Computed values

crystal; space group; theory; remark; highest zone-center phonon [cm⁻¹]
Ni2AlRu3; P3m1; PBEsol; without LO-TO splitting; 375